Calculated properties

La2NiCuSi4 (space group Amm2), -1.2% biaxial strain in the (001) plane by r²SCAN → largest Cu–ligand distance in the first coordination shell 2.460 Å, ε⊥ (normal to the (001) plane) 1.004 %
CuC2N3 (copper(I) dicyanamide) (space group Cmcm) by r²SCAN+D3(BJ) → largest Cu–ligand distance in the first coordination shell 1.797 Å